scalar-relativistic r²SCAN run on isolated Ru⁰–Ag⁰ atom pair, lowest electronic state found, head-on collision, by centre-of-mass energy (remark: not checked against measurements) finished: classical turning point at 1 eV = 1.998 Å, classical turning point at 3 eV = 1.885 Å, classical turning point at 10 eV = 1.682 Å, classical turning point at 30 eV = 1.439 Å, classical turning point at 100 eV = 1.163 Å, classical turning point at 300 eV = 0.924 Å
r²SCAN+rVV10 run on H-covered diamond(001)-2×1, neutral N atom on C's site, 1.01 nm² cell (remark: this method missed its lab check; a carrier lies partly on the slab's underside; its electronic state is in doubt) finished: ΔE(9→top), negative when favorable = -0.48 eV, segregation energy from layer 9 to layer 4 (beneath a dimer row), negative if favorable = -0.02 eV